Q: What does PBEsol give for Fe2Co2Sn (R-3m) (remark: without LO-TO splitting)?
A: The highest phonon wavenumber at q = 0 (without LO–TO splitting) is 259 cm^-1.

Q: What does PET-MAD-S 1.6 (machine-learned potential) give for InCuAl2O4 (P-6m2) (-1.5% uniaxial strain along [11-20]) (remark: without LO-TO splitting)?
A: The highest phonon wavenumber at q = 0 (without LO–TO splitting) is 779 cm^-1.

Task: estimate the PBEsol result for Lu₆Ga₂N (Fm3̄m) (remark: without LO-TO splitting).
Answer: highest phonon wavenumber at q = 0 (without LO–TO splitting) 439 cm^-1

Task: estimate the LDA result for HgHfN2 (P3m1) (remark: without LO-TO splitting).
Answer: highest phonon wavenumber at q = 0 (without LO–TO splitting) 673 cm^-1